According to r2SCAN-L, monoclinic Tl4HClBr2 in P2/m, No. 10 has an average volume per atom of 31.9 Å3/atom.
At the PBEsol level, rhombohedral sodium cadmium fluoride (NaCdF3) in R3c, No. 161 (+2% axial strain in the [11-20] direction) shows an average volume per atom of 14.5 Å3/atom.
According to SOGGA11, tetragonal Mo-Ir compound Mo3Ir2 in P4/mmm, No. 123 has an average volume per atom of 15.1 Å3/atom.
At the SevenNet-0 (machine-learned potential) level, hexagonal Ta-W-Ir compound TaWIr6 in P-6m2, No. 187 ((0001) in-plane biaxial strain of -2%) shows an average volume per atom of 14.8 Å3/atom.